First-principles data

(001) orthorhombic W2VSi6 surface (space group C222, no. 21), 19.3 Å slab; HISS (remark: doubtful: it includes the strain energy of another functional's geometry); specific surface energy: 2.47 J m-2
(11-20) hexagonal HfBe2 surface (space group P6/mmm, no. 191), 11.3 Å slab; hybrid DFT (HSE06) (remark: doubtful: it includes the strain energy of another functional's geometry); specific surface energy: 2.77 J m-2
Pt3Ni4 (space group R3m), (11-20) surface, 6.6 Å film; MEAM (force field); specific surface energy: 1.95 J m-2
(100) orthorhombic NiNbTa surface (space group Fddd, no. 70), 5.0 Å slab; SG4 (remark: doubtful: it includes the strain energy of another functional's geometry); specific surface energy: 2.76 J m-2
(110) cubic ZnNiCoTi surface (space group F-43m, no. 216), 6.1 Å slab; DFT-PBEsol; specific surface energy: 2.16 J m-2
(101) tetragonal MoTa4 surface (space group I4/mmm, no. 139), 9.5 Å slab; DFT (r2SCAN); specific surface energy: 3.02 J m-2
(010) orthorhombic ordered Mg0.5Zn0.5S surface (space group Pmc21, no. 26), 20.3 Å slab; sX-LDA (remark: doubtful: it includes the strain energy of another functional's geometry); specific surface energy: 0.67 J m-2
(100) tetragonal Co2CaB2N surface (space group I4/mmm, no. 139), 3.4 Å slab; DFT (r2SCAN); specific surface energy: 2.05 J m-2
(11-20) hexagonal IrRu3 surface (space group P-6m2, no. 187), 5.4 Å slab; PET-OMat-S (machine-learned potential); specific surface energy: 3.24 J m-2
PdAg5Sn2 (space group P3m1), (11-20) surface, 6.1 Å film; hybrid DFT (HSE06) (remark: doubtful: it includes the strain energy of another functional's geometry); specific surface energy: 0.55 J m-2
(11-20) rhombohedral Ni2FeMn surface (space group R3m, no. 160), 7.3 Å slab; DFT (r2SCAN) (remark: doubtful); specific surface energy: 2.01 J m-2
MoSn2O6 (space group P42/mnm), (001) surface, 19.4 Å film; DFT (r2SCAN); specific surface energy: 0.61 J m-2
(100) orthorhombic Al3Ga2As3Sb2 surface (space group Imm2, no. 44), 4.1 Å slab; MS-B86bl (remark: doubtful: it includes the strain energy of another functional's geometry); specific surface energy: 0.48 J m-2
(001) monoclinic Sn4Pt3 surface (space group C2/m, no. 12), 10.8 Å slab; optB88-vdW (remark: doubtful: it includes the strain energy of another functional's geometry); specific surface energy: 0.81 J m-2
(010) orthorhombic Fe3B4 surface (space group Immm, no. 71), 4.4 Å slab; DFT-PBEsol; specific surface energy: 3.14 J m-2
K2AuAgO4 (space group Amm2), (010) surface, 10.7 Å film; r²SCAN+D3(BJ)-ATM (remark: doubtful: it includes the strain energy of another functional's geometry); specific surface energy: 0.32 J m-2
HfTi4N5 (space group Immm), (010) surface, 8.6 Å film; DFT-PBEsol; specific surface energy: 1.58 J m-2
(100) orthorhombic Ba3SiCl2 surface (space group Immm, no. 71), 9.4 Å slab; hybrid DFT (HSE06) (remark: doubtful: it includes the strain energy of another functional's geometry); specific surface energy: 0.52 J m-2
(100) tetragonal Pd2ThGe2 surface (space group I4/mmm, no. 139), 6.4 Å slab; DFT-PBEsol; specific surface energy: 1.64 J m-2
(100) monoclinic IrCaB surface (space group C2/m, no. 12), 10.4 Å slab; DFT (r2SCAN); specific surface energy: 1.90 J m-2
(100) monoclinic Cu5Co2 surface (space group C2/m, no. 12), 8.2 Å slab; DFT (r2SCAN); specific surface energy: 1.96 J m-2
(0001) trigonal ZnPd6La2 surface (space group P-3m1, no. 164), 11.7 Å slab; BEEF-vdW (remark: doubtful: it includes the strain energy of another functional's geometry); specific surface energy: 0.88 J m-2
(001) tetragonal Ni4YbP2 surface (space group P42/mnm, no. 136), 3.5 Å slab; DFT (r2SCAN); specific surface energy: 1.83 J m-2
(110) monoclinic Hf5CN4 surface (space group C2/m, no. 12), 12.1 Å slab; SevenNet-l3i5 (machine-learned potential); specific surface energy: 2.28 J m-2